- first transition state in the aqueous cleavage of the Ge-F bond of Ge(OH)3-F by F⁻, 3 further explicit waters, etchant at 1 mol/L, associative path; at this point: Ge-F forms: B3LYP-D4/C-PCM Ge-F distance (bond to the leaving group) 1.781 Å, magnitude of the imaginary frequency 105 cm-1, Ge-F distance (forming bond) 2.649 Å, angle between the forming bond and the bond to the leaving group 167 degrees